First-principles data

Crystal & Space group & System & Method & Result \\
\hline
CsNaZnO$_2$ & C2/c & - & DD-RSH-CAM & theoretical E$_{gap}$ 5.51 eV \\
SrZnSO$_5$ & C2/c & - & DFT-r2SCAN & directional harmonic mean hole mass ⟨1/m$_h$*⟩⁻¹ 2.215 m₀ \\
CuNb$_2$S$_5$O & P1 & +4.5% uniaxial strain along [010] & DFT-r2SCAN & unit-cell edge length a 4.962 Å; lattice parameter b 6.310 Å; unit cell dimension c 7.392 Å; mass density 3.615 g cm⁻³; mean nearest-neighbour distance 2.168 Å; d$_{max}$ from O to its first coordination shell 2.021 Å \\
Ti$_2$Co$_2$Ag & Immm & - & PET-OMat-S (machine-learned potential) & shear modulus (VRH average) 26.44 GPa; VRH-averaged elastic modulus E 74.74 GPa; isotropic Poisson ratio (VRH) 0.414; longitudinal sound velocity v$_l$ (polycrystalline) 4.929 km s⁻¹; S-wave velocity of the polycrystalline material 1.891 km s⁻¹; Θ$_D$ (elastic) 262.2 K \\
SrPtP & P$\bar{6}$m2 & - & HISS & volume 21.8 Å³ per atom \\
ordered TaMo$_{0.5}$W$_{0.5}$C & P3m1 & - & MACE-MPA-0 (machine-learned potential) & shear modulus (VRH average) 105.3 GPa; VRH-averaged elastic modulus E 279.3 GPa; elastic constant C$_{11}$ 434.5 GPa; elastic constant C$_{12}$ 155.0 GPa; elastic constant C$_{13}$ 188.0 GPa; elastic constant C$_{33}$ 493.9 GPa \\
CrAu$_3$ & Pm$\bar{3}$m & - & vdW-DF2 & formation energy from the elements 0.00 eV/atom \\
Pb$_2$TiNbO$_6$ & P4/mmm & +1% biaxial strain in the (001) plane & DFT-HSE06 & theoretical E$_{gap}$ 0.00 eV \\